tetragonal MgHfAl$_2$ [P4/mmm], copper substitutional on magnesium, 1 in 8 by DFT (PBEsol) => density of states within about 0.4 eV of the Fermi level 0.320 states/eV per atom